DFT results

Within scalar-relativistic CCSD(T), the Cr + Ru system (two neutral atoms in free space) (zero of energy at infinitely separated atoms, lowest electronic state obtained) (remark: not checked against measurements) is found to have a potential energy of interaction with the atoms 2 Å apart of -1.629 eV.
the Al + Rb system (two neutral atoms in free space) (zero of energy at infinitely separated atoms, lowest electronic state obtained) was studied in scalar-relativistic CCSD(T) (remark: not checked against measurements), where its potential energy of interaction with the atoms 0.25 Å apart equals 5683.3 eV, its potential energy of interaction with the atoms 0.3 Å apart equals 3702.3 eV, its potential energy of interaction with the atoms 0.35 Å apart equals 2528.2 eV, its potential energy of interaction with the atoms 0.4 Å apart equals 1805.0 eV, its potential energy of interaction with the atoms 0.45 Å apart equals 1336.8 eV and its potential energy of interaction with the atoms 0.5 Å apart equals 1009.5 eV.
Within scalar-relativistic MP2, the Xe + Cs system (two neutral atoms in free space) (zero of energy at infinitely separated atoms, lowest electronic state obtained) (remark: not checked against measurements) is found to have a potential energy of interaction with the atoms 2.6 Å apart of 3.114 eV, a potential energy of interaction with the atoms 2.8 Å apart of 1.707 eV, a potential energy of interaction with the atoms 3 Å apart of 0.922 eV, a potential energy of interaction with the atoms 3.25 Å apart of 0.421 eV, a potential energy of interaction with the atoms 3.5 Å apart of 0.193 eV and a potential energy of interaction with the atoms 3.75 Å apart of 0.092 eV.
the Se + I system (two neutral atoms in free space) (zero of energy at infinitely separated atoms, lowest electronic state obtained) was studied in scalar-relativistic r2SCAN (remark: not checked against measurements), where its potential energy of interaction with the atoms 0.3 Å apart equals 10599.1 eV, its potential energy of interaction with the atoms 0.35 Å apart equals 7213.3 eV, its potential energy of interaction with the atoms 0.4 Å apart equals 5044.3 eV, its potential energy of interaction with the atoms 0.45 Å apart equals 3554.5 eV, its potential energy of interaction with the atoms 0.5 Å apart equals 2587.4 eV and its potential energy of interaction with the atoms 0.6 Å apart equals 1477.5 eV.
an isolated pair of neutral Mg and Ir atoms (lowest electronic state found, relative to the separate atoms) was studied in scalar-relativistic CCSD(T) (remark: not checked against measurements; lacks spin-orbit coupling, which matters here), where its potential energy of interaction with the atoms 1.5 Å apart equals 11.94 eV, its potential energy of interaction with the atoms 1.6 Å apart equals 7.549 eV, its potential energy of interaction with the atoms 2 Å apart equals 0.494 eV and its potential energy of interaction with the atoms 2.2 Å apart equals -0.775 eV.
the Li + Ne system (two neutral atoms in free space) (zero of energy at infinitely separated atoms, lowest electronic state obtained) was studied in scalar-relativistic CCSD(T) (remark: not checked against measurements), where its potential energy of interaction with the atoms 0.05 Å apart equals 6307.8 eV, its potential energy of interaction with the atoms 0.07 Å apart equals 4059.8 eV, its potential energy of interaction with the atoms 0.1 Å apart equals 2458.1 eV, its potential energy of interaction with the atoms 0.125 Å apart equals 1746.5 eV, its potential energy of interaction with the atoms 0.15 Å apart equals 1291.0 eV and its potential energy of interaction with the atoms 0.2 Å apart equals 761.2 eV.
the Ba + La system (two neutral atoms in free space) (zero of energy at infinitely separated atoms, lowest electronic state obtained) was studied in scalar-relativistic CCSD(T) (remark: not checked against measurements), where its potential energy of interaction with the atoms 0.9 Å apart equals 523.0 eV, its potential energy of interaction with the atoms 1 Å apart equals 351.5 eV, its potential energy of interaction with the atoms 1.1 Å apart equals 245.8 eV, its potential energy of interaction with the atoms 1.2 Å apart equals 175.9 eV, its potential energy of interaction with the atoms 1.3 Å apart equals 127.2 eV and its potential energy of interaction with the atoms 1.4 Å apart equals 92.18 eV.
an isolated pair of neutral Zr and Ta atoms (lowest electronic state found, relative to the separate atoms) was studied in scalar-relativistic LDA (remark: not checked against measurements), where its potential energy of interaction with the atoms 0.8 Å apart equals 583.7 eV, its potential energy of interaction with the atoms 0.9 Å apart equals 351.0 eV and its potential energy of interaction with the atoms 1 Å apart equals 212.1 eV.